First-principles data

Pd₂NdGe (space group Pnma, No. 62); DFT-r2SCAN; single-crystal elastic constant C11: 155 GPa; single-crystal elastic constant C12: 96.2 GPa; single-crystal elastic constant C13: 94.9 GPa; single-crystal elastic constant C22: 194 GPa; single-crystal elastic constant C23: 87.5 GPa; single-crystal elastic constant C33: 155 GPa